Simulation summary

[DFT (LDA)] AgAuIn (space group F-43m): E_form = -0.08 eV/atom